DFT results

Task: estimate the r²SCAN result for ZnSe (F-43m) with Li on 1.56% of the Zn sites (3.4×10²⁰ cm⁻³) (periodic array of neutral dopants, at the undoped r2SCAN lattice, no spin-orbit coupling) (remark: the same calculation in HSE06 missed its lab check).
Answer: upward shift of the absorption onset energy 0.202 eV, hole optical effective mass 0.708 mₑ and plasma energy Ep without background dielectric screening 0.818 eV